Computed values

At the r2SCAN+rVV10 level, Al2SnTe (I-42d) shows a bulk modulus of 48 GPa.
At the r2SCAN+rVV10 level, TaNi2Te2 (Pnma) shows a bulk modulus of 54 GPa.